First-principles data

| crystal | symmetry | functional | result |
|---|---|---|---|
| Ca2MgPtO6 | P21/c | r2SCAN | V_zz at the Ca nucleus -2.15 ×10²¹ V/m²; asymmetry parameter of the electric field gradient at Ca 0.23; Ca quadrupolar coupling constant C_Q (absolute value) 2.12 MHz; highest Ca NQR frequency 0.453 MHz; V_zz at the Mg nucleus -0.36 ×10²¹ V/m²; asymmetry parameter of the electric field gradient at Mg 0.54 |
| C14H14Mn2N2O16P2 | #2 | r²SCAN+rVV10 | V_zz at the N nucleus -2.52 ×10²¹ V/m²; asymmetry parameter of the electric field gradient at N 0.56; N quadrupolar coupling constant C_Q (absolute value) 1.24 MHz; highest N NQR frequency 1.11 MHz; V_zz at the Mn nucleus 2.39 ×10²¹ V/m²; asymmetry parameter of the electric field gradient at Mn 0.61 |
| Ca6AlSb2 | P-62m | r²SCAN+rVV10 | V_zz at the Al nucleus -2.55 ×10²¹ V/m²; asymmetry parameter of the electric field gradient at Al 0.00; Al quadrupolar coupling constant C_Q (absolute value) 9.05 MHz; highest Al NQR frequency 2.71 MHz; V_zz at the Sb nucleus 5.21 ×10²¹ V/m²; asymmetry parameter of the electric field gradient at Sb 0.00 |
| Ra2V3HP6O22 | #2 | r²SCAN+U | V_zz at the Ra nucleus 20.3 ×10²¹ V/m²; asymmetry parameter of the electric field gradient at Ra 0.15; V_zz at the H nucleus -0.55 ×10²¹ V/m²; asymmetry parameter of the electric field gradient at H 0.87; H quadrupolar coupling constant C_Q (absolute value) 0.038 MHz; highest H NQR frequency 0.037 MHz |